Calculated properties

When TlInSe<sub>2</sub> (I-42d) is calculated with r2SCAN+rVV10, the formation energy per atom is -0.59 eV per atom.